Simulation summary

[PBEsol] MgS (P63mc): CBM effective mass = 0.25 m₀
[PBE] SnWO5 (Pm), +2.25% biaxial strain in the (010) plane: CBM effective mass = 0.40 m₀
[LAK] Al4As2PSb (Pm) (remark: doubtful): CBM effective mass = 0.30 m₀
[PBEsol] alpha-PbF2 (Pnma), +1% biaxial strain in the (010) plane, other dimensions held (remark: doubtful): CBM effective mass = 0.87 m₀